First-principles data

Calculations on the gas-phase dissociative electron attachment e⁻ + HiPr-fmd → iPr-fmd⁻ + H (parent molecule: N,N'-diisopropylformamidine) with r2SCAN-D4//ωB97X-D3(BJ) (remark: not checked against measurements) yield a thermodynamic threshold (T = 0 K) of 1.99 eV.

Calculations on a Sb-for-Ge substitution in alpha-germanium(II) selenide (space group Pnma, No. 62) (best-case growth conditions for incorporation, μ_Sb = -0.05 eV and μ_Ge = 0 eV with the elemental standard states as zero) with r2SCAN+rVV10 with HSE06 band edges (remark: not checked against measurements) yield an E_f(q = +1, E_F = E_VBM) of -0.21 eV, an E_f(q = -1, E_F = E_VBM) of 1.99 eV and a formation energy with the Fermi level at midgap of 0.46 eV.

Calculations on interstitial H inside the layer in free-standing monolayer 2H-MoSe2 with r2SCAN+rVV10 yield a favored charge state with the Fermi energy at the gap centre of 1 e.

With HSE06 on r2SCAN+rVV10 geometries, we obtain for the tetragonal (P42/nmc) phase of Hf0.5Zr0.5O2 doped with Y on 6.25% of cation sites, with 1.56% of the O sites vacant for charge compensation (in-plane lattice fixed to the polar phase's (111) plane at +3% biaxial strain, most stable orientation of this phase, one Hf15Zr15Y2O63 special quasirandom structure) (remark: not checked against measurements; the tetragonal cell is distorted, and is tetragonal only on average) a calculated E_g (counting any defect levels) of 5.60 eV.

Calculations on gaseous ZnMe(tBu) (name: (tert-butyl)(methyl)zinc) with ωB97M-V//ωB97X-D3(BJ) yield a C 2p character of the orbital vacated on vertical ionization of 70 %, a H 1s character of the orbital vacated on vertical ionization of 16 %, a C 2s character of the orbital vacated on vertical ionization of 5 %, a Zn 4s character of the orbital vacated on vertical ionization of 4 %, a fraction of the vertically ionized orbital outside the occupied free-atom shells of 4 % and an rms radius of the hole orbital for vertical ionization of 2.1 Å.

Calculations on gaseous Rh(N2)⁺ (triplet, cation of: (dinitrogen)rhodium) with ωB97X-D3(BJ) yield a Hirshfeld partial charge on rhodium of 0.82 e, a Hirshfeld charge on the dinitrogen ligand of 0.18 e, a net Hirshfeld spin population at the Rh site of 1.97 and a Hirshfeld spin population on the dinitrogen ligand of 0.03.

Calculations on an O atom (bonded to 1 In, 1 Ga and 2 Zn; 3.72 Å from the defect) at interstitial H (charge +1; as a hydroxyl; nearest metals Zn at 2.4 Å, Zn at 2.5 Å, Zn at 2.6 Å, Ga at 2.6 Å and In at 2.6 Å) in amorphous InGaZnO4 quenched at 270 K/ps with LAK on r2SCAN geometries (remark: such values missed their lab check; a learned potential made the glass) yield a ¹⁷O quadrupolar coupling constant C_Q of 2.70 MHz.

With r2SCAN, we obtain for single Ta atom adsorbed on the bcc Mo(100) surface in each periodic cell (slab cell with in-plane area A = 159 Å^2) (remark: the bare face reconstructs in this cell) a mean Mo–Ta bond distance across the interface between added atoms and substrate of 2.66 Å.

With RPBE//rev-vdW-DF2, we obtain for the reaction Ru(dmpd)2(g) + 9 H2(g) → Ru(s) + 4 C2H4(g) + 6 CH4(g) (dmpd: 2,4-dimethylpentadienyl) (remark: this method missed its lab check, putting depositions too far uphill) a ΔE_el for the reaction of -6.53 eV, a Gibbs reaction energy at 200 °C, all gases at 1 bar each of -6.61 eV, a Gibbs reaction energy at 300 °C, all gases at 1 bar each of -6.85 eV and a Gibbs reaction energy at 400 °C, all gases at 1 bar each of -7.05 eV.

Calculations on a surface Al atom (bonded to F and 4 O, and to N of the adsorbate; 1.7 Å below the adsorbate-free surface's top heavy atom) beside intact adsorbed HNMe2 on amorphous Al2O3 bearing 7.2 fluorine atoms per square nanometer (coverage = 0.90/nm2) with PBEsol ΔSCF on r2SCAN+rVV10 geometries (remark: its lab check passed, but had no case like this; one small patch, and a learned potential made the glass; the surface is metastable, as it has a lower form) yield a XPS chemical shift of Al 2p3/2 from the substrate component of 0.35 eV.

Calculations on the Mo–Lu pair (neutral atoms, isolated) (spin-polarized (unrestricted), lowest state found) with scalar-relativistic r2SCAN yield a net number of unpaired electrons at 0.8 Å of 1, a net number of unpaired electrons at 0.9 Å of 1, a net number of unpaired electrons at 1 Å of 1, a net number of unpaired electrons at 1.1 Å of 1, a net number of unpaired electrons at 1.2 Å of 1 and a net number of unpaired electrons at 1.3 Å of 1.

Calculations on the aqueous conversion of [In(HO2)2(H2O)5]⁺ (capped octahedral, singlet, ligand bound by 2 O, protonated at O ×2) to [In(HO2)(H2O2)(OH)(H2O)3]⁺ (octahedral, singlet, ligand bound by 1 O and 1 OH, protonated at O ×2 and coordinated O) (balanced by liquid water; ligand, in any protonation state: peroxide) with PBE0-D3(BJ)/SMD//B3LYP-D4 with no outer waters (remark: not checked against measurements) yield a ΔG⦵ at 25 °C of -20.3 kJ/mol.

With ωB97M-V//ωB97X-D3(BJ), we obtain for gaseous VBr3 (name: vanadium tribromide) (remark: not checked against measurements) a vertical EA of 2.85 eV, an adiabatic electron affinity (AEA) of 3.33 eV and an anion vertical detachment energy of 3.76 eV.

Calculations on the gas-phase dissociative ionization e⁻ + AlMe2(OAc) → AlMe(OAc) + CH3⁺ + 2 e⁻ with ωB97M-V//ωB97X-D3(BJ) (remark: not checked against measurements) yield a thermodynamic threshold (T = 0 K) of 13.56 eV.

Calculations on the gas-phase dissociation GeH(NMe2)⁻ → Ge(NMe2)⁻ + H with ωB97M-V//ωB97X-D3(BJ) (remark: not checked against measurements; a ground state's spin is unsure) yield a dissociation energy at 0 K of 2.90 eV.

Calculations on the gas-phase reaction Ru(hfac)2(CO)2 → Ru(hfac)2(CO) + CO (hfac: hexafluoroacetylacetonato) with a collision-limit estimate on ωB97M-V//PBE0-D3(BJ) (remark: not checked against measurements) yield a log10 of an upper bound on the high-pressure rate constant in s⁻¹ at 200 °C of -0.1, a log10 of an upper bound on the high-pressure rate constant in s⁻¹ at 300 °C of 3.0 and a log10 of an upper bound on the high-pressure rate constant in s⁻¹ at 400 °C of 5.2.

With HSE06, we obtain for a Ga vacancy near the interface of Al2O3 on GaN(0001) (1.6 Å into the GaN from interface 2, the N face, (000-1), of GaN against Al2O3, at a site bonded to 4 N) (remark: one site in one model; the defect moves or rebonds away from this site; not converged with the cell's size; this method missed its lab check) a Hubbard U of the defect level, U_eff, with q = +3 as the middle charge state of 0.60 eV.

Calculations on the gas-phase dissociation Ta(NtBu)H3 → Ta(NtBu)H2 + H with ωB97M-V//ωB97X-D3(BJ) (remark: not checked against measurements) yield a bond strength (BDE, 0 K) of 3.41 eV.

Calculations on the [Hf(C3H2O4)(H2O)6]2+ cation in aqueous media (square antiprismatic, singlet, ligand bound by 2 carboxyl O; ligand, in any protonation state: malonate) with B3LYP-D4/C-PCM with 12 explicit outer waters yield an average distance from hafnium to the coordinated carboxyl oxygen of 2.136 Å, an average Hf–O distance to the coordinated water molecules of 2.248 Å, a number of solute–H···OH₂ hydrogen bonds to the outer waters of 11 and a number of hydrogen bonds donated to the solute by outer-shell water molecules of 3.

Calculations on Sc5Pt9Si7 (space group P-6) (r2SCAN structure) with r2SCAN yield a v_F (Fermi-surface average) of 2.76 ×10⁵ m/s.

Calculations on the reaction N-AlMe(OiPr)* + NH3 → N-Al(NH2)(OiPr)* + CH4 (co-reactant's ligand exchange; following N-H* + AlMe2(OiPr) → N-AlMe(OiPr)* + CH4; the grafted Al is bonded to one N and one NH2 of the surface) on AlN(10-10), outermost Al atoms each bonded to one NH2, outermost N atoms each bonded to one H (periodic surface cell, 0.93 nm²) with transition-state theory on rev-vdW-DF2//r2SCAN+rVV10 (remark: r2SCAN+rVV10 missed its lab check on barriers; a lower path may exist) yield a log10 of the gas-surface reaction rate in s⁻¹ per free site at a reactant gas pressure of 1 Torr and 100 °C of -19.4, a log10 of the gas-surface reaction rate in s⁻¹ per free site at a reactant gas pressure of 1 Torr and 200 °C of -14.6, a log10 of the gas-surface reaction rate in s⁻¹ per free site at a reactant gas pressure of 1 Torr and 300 °C of -11.4, a log10 of the gas-surface reaction rate in s⁻¹ per free site at a reactant gas pressure of 1 Torr and 400 °C of -9.1, a log10 of the rate constant in s⁻¹ from the adsorbed state at 100 °C of -13.9 and a log10 of the rate constant in s⁻¹ from the adsorbed state at 200 °C of -8.1.

With PBEsol, we obtain for (0001) cleavage of cobalt metal (space group P63/mmc, No. 194) (cleaved between atomic layers spaced 1.98 Å apart) an unrelaxed separation energy at an opening displacement of 1.05 Å of 3.091 J m⁻², an unrelaxed separation energy at an opening displacement of 1.4 Å of 3.876 J m⁻², an unrelaxed separation energy at an opening displacement of 1.9 Å of 4.554 J m⁻², an unrelaxed separation energy at an opening displacement of 2.6 Å of 4.974 J m⁻², an unrelaxed separation energy at an opening displacement of 3.6 Å of 5.128 J m⁻² and an energy per unit area to pull the two halves far apart without relaxation of 5.153 J m⁻².

Calculations on a C atom (bonded to H, 2 C and Ru, and to W of the surface) of intact adsorbed RuCp2 on pristine tungsten (110) substrate (coverage = 0.88/nm2) with PBEsol ΔSCF on r2SCAN+rVV10 geometries (remark: its lab check passed, but had no case like this; partly dissociated, with a bond stretched by over 18%) yield a C 1s core-level binding energy (CLBE, Fermi-level reference, aligned to one measured peak) of 284.74 eV.

With PBEsol on rescaled r2SCAN geometries, we obtain for the substitutional F-P pair (both on Cu sites) in copper (space group Fm-3m, No. 225) (108-atom host supercell) (remark: not checked against measurements; the two sharing one site, which wasn't tried, may be lower; only an order of magnitude, with no vibrational entropy) a log10 of the equilibrium association constant K = [XY]/([X][Y]) in dilute solution at 100 °C (pair and free-solute concentrations per host atom) of 3.4 and a log10 of the equilibrium association constant K = [XY]/([X][Y]) in dilute solution at 400 °C (pair and free-solute concentrations per host atom) of 1.8.

With r2SCAN ΔSCF on r2SCAN+rVV10 geometries, we obtain for a surface Si atom (bonded to 4 Ni and Si, and to N of the adsorbate; level with the adsorbate-free surface's top heavy atom) beside intact adsorbed HNEt2 on clean NiSi(010) (Pnma setting, b the shortest axis) (coverage = 0.89/nm2) (remark: its lab check passed, but had no case like this; the thin slab distorts; the surface is metastable, as it has a lower form) a Si 2p3/2 core-level binding energy (CLBE, Fermi-level reference, aligned to one measured peak) of 99.81 eV, a XPS chemical shift of Si 2p3/2 from the substrate component of 0.25 eV, a Si 2p3/2 XPS shift due to initial-state effects, measured from the substrate's own peak of 0.16 eV and a final-state component of the Si 2p3/2 CLS (referenced to the substrate line) of 0.09 eV.

With r2SCAN on r2SCAN+rVV10 geometries, we obtain for an O atom (bonded to C and Al; accepting an H bond from O) of intact adsorbed AlMe2(OiPr) on α-quartz SiO2(0001) with a geminal silanol density of 9.7 nm⁻² (coverage = 0.70/nm2) a ground-state Bader charge of O of -1.37 e, a q_Bader(O) with the core hole (hole charge included) of -0.79 e and a ΔN_Bader of the adsorbate (core-hole state minus ground state, overestimates charge transfer) of 0.12.

Calculations on interstitial H in amorphous In-Zn-O with an In/Zn atomic ratio of 1/5 (-1 charge, hydroxyl H on an O linked to Zn at 2.04, 2.06, 2.09 Å, next O at 2.07 Å from H) with r2SCAN (remark: a learned potential made the glass; this method's wavenumbers just missed their lab check) yield an O-H stretching mode frequency (harmonic) of 3494 cm-1, an interatomic distance of the O–H bond of 0.977 Å and a Bader charge of the hydrogen atom of 0.58 e.

With ωB97M-V/SMD//B3LYP-D4, we obtain for the aqueous cleavage of the Ge-O bond of GeCl(OH)2-OGeH3 (a cluster model of GeO2) by acid hydrolysis with H3O⁺ (3 further explicit waters, etchant at 1 mol/L, associative path) (remark: this method missed its lab check) a G_rel of the reactant complex (RC) at 25 °C, with the infinitely separated reactants set to zero of 29.1 kJ/mol, a Gibbs free energy difference ΔG at 25 °C of transition state 1 (Ge-O formation accompanied by H transfer) with respect to the sum of the isolated reactants of 46.5 kJ/mol, a relative free energy ΔG of the adduct IM1 at 25 °C (separated reactants taken as zero) of 34.3 kJ/mol, a free energy of the hydrogen-transfer transition state TS2 with respect to the isolated reactants at 25 °C of 35.9 kJ/mol, a Gibbs free energy of the second intermediate (adduct) relative to the separated reactants at 25 °C of 35.8 kJ/mol and a Gibbs free energy of TS3 (Ge-O bond cleavage) relative to the separated reactants at 25 °C of 52.4 kJ/mol.

Calculations on an O atom (bonded to 3 In and 1 Ga at 1.82 to 2.52 Å) in amorphous In-Ga-Zn oxide (In:Ga:Zn = 5:1:6) (defect-free, quenched sample 1) with LAK on r2SCAN geometries (remark: such values missed their lab check; a learned potential made the glass) yield a ¹⁷O quadrupolar coupling constant C_Q of -3.95 MHz.

Calculations on one H2O molecule in OSG (SiCOH) with one methyl group per three Si atoms (modeled as Si30C10O55H30) with transition-state theory on rev-vdW-DF2 on r2SCAN+rVV10 geometries (remark: not checked against measurements; the glass is a bond-switching model; may hold only below about 10^4 Pa; uncertain by an order of magnitude or more; a real film may be far more permeable; in some cells one of the path's saddles is unconfirmed, so the barrier may be too low, or a lower path may be missing) yield a log10 P (P in mol m⁻¹ s⁻¹ Pa⁻¹, dilute gas, 25 °C, median of 5 cells) of -17.4.

With LDA, we obtain for the tetragonal (P42/nmc) phase of HfO2 doped with Al on 12.5% of cation sites, with 3.12% of the O sites vacant for charge compensation (cell and ions relaxed to zero stress, single Hf28Al4O62 SQS cell) (remark: the same calculation in r2SCAN+rVV10 missed its lab check; the tetragonal cell is distorted, and is tetragonal only on average) a mean static relative permittivity at constant strain of 26.4, a smallest principal value of ε_r^S (static) of 18.9, an intermediate principal value of the clamped static dielectric tensor of 25.2 and a largest eigenvalue of the static dielectric tensor at fixed strain of 35.1.

Calculations on Rh(C2H5)(PF3)2(ads) → Rh(C2H4)(PF3)2(ads) + H(ads) on the Rh(111) surface with optB88-vdW//rev-vdW-DF2 (remark: this method puts whole depositions too far uphill) yield a reaction energy relative to isolated adsorbed species, without coadsorbate interactions of -0.19 eV.